DFT results

tetragonal BiNiPbF [P4/nmm, #129], -0.75% axial strain in the [001] direction by GGA-PBEsol → average lateral strain 0.364 %
In2Ga5P7 [R3m], +3% uniaxial strain along [0001] by r²SCAN → average lateral strain -0.540 %
tetragonal RhMn3Ti4 [P4/mmm, #123], -1.5% axial strain in the [110] direction by r²SCAN → average lateral strain 0.522 %
tetragonal IrCoV2Si2 [P-4m2, #115], -1% axial strain in the [110] direction by HSE → average lateral strain 0.314 %
trigonal Al2B6N5P3 [P3m1, #156], +2% axial strain in the [1-100] direction by r²SCAN → average lateral strain -0.565 %
tetragonal MoW4Nb3 [P4/mmm, #123], -1% axial strain in the [110] direction by r²SCAN → average lateral strain 0.351 %
Cu3CS4 [I-42m], +0.5% uniaxial strain along [001] by r²SCAN → average lateral strain -0.190 %
tetragonal GaNi3 [I4/mmm, #139], +1.5% axial strain in the [110] direction by r²SCAN → average lateral strain -0.573 %